Calculated properties

Formula & Space group & System & Functional & Remark & Result \\
\hline
InGaZnO$_{4}$ in the amorphous phase & - & O atom (bonded to 2 In and 1 Ga; 3.89 Å from the defect) at interstitial H (charge -1; as a hydroxyl; nearest metals Ga at 2.4 Å, Zn at 2.6 Å, In at 2.8 Å, Ga at 3.1 Å and Zn at 3.3 Å) & HSE06 on r²SCAN geometries & such values missed their lab check; a learned potential made the glass; metals trap two of the electrons, and in HSE06 such forms are almost never as stable as charge +1; includes a lasting rearrangement of the glass; the sign means little, as η is near 1 & ¹⁷O quadrupole coupling C_Q (eQV_zz/h) 4.25 MHz \\
α-quartz SiO2 & P3221 & C on Si's site next to interstitial O, in its lowest form at each charge & DD-r²SCAN & not checked against measurements & ε(+/0) − E$_{v}$ 3.47 eV; pressure dependence of the (+1/0) level above E$_{V}$, d(E$_{T}$ − E$_{V}$)/dP 1 meV/GPa; pressure derivative of the (+1/0) level depth below the conduction-band minimum 128 meV/GPa \\
HfO2 & Pca21 & Ta on Hf's site, net spin 1 μB at charge 0 and 2 μB at charge -1 & HSE06 + one-dimensional multiphonon theory & from an extrapolated curve; such values missed their lab check badly, and real capture can be far faster & electron capture cross-section σ$_{n}$ at room temperature via direct multiphonon emission, defect charge q = 0 before capture 5.5e-15 cm²; electron capture cross-section σ$_{n}$ at 150 K via direct multiphonon emission, defect charge q = 0 before capture 7.9e-15 cm²; electron capture cross-section σ$_{n}$ at 450 K via direct multiphonon emission, defect charge q = 0 before capture 4.3e-15 cm²; electron capture coefficient C$_{n}$ at room temperature by direct multiphonon capture, initial charge state 0 4.6e-08 cm³/s; apparent activation energy for thermally activated electron capture, from σ$_{n}$(T) near 300 K, capture at charge 0 -0.01 eV \\